gas-phase reaction Si(CH3)2(N(CH3)2)2 + SiH3OH → Si(CH3)2(OSiH3)(N(CH3)2) + HN(CH3)2, second reactant: a molecular model of a lone silanol, in its smallest model; surface modeled: silica | transition-state theory with Eckart tunneling on PW6B95-D3(BJ)//ωB97X-D3(BJ) (remark: not checked against measurements; part of the path wasn't followed, so the barrier may be higher) | log10(k∞/cm³ molecule⁻¹ s⁻¹) at 100 °C -22.3 | log10(k∞/cm³ molecule⁻¹ s⁻¹) at 200 °C -20.9 | log10(k∞/cm³ molecule⁻¹ s⁻¹) at 300 °C -20.0 | log10(k∞/cm³ molecule⁻¹ s⁻¹) at 400 °C -19.4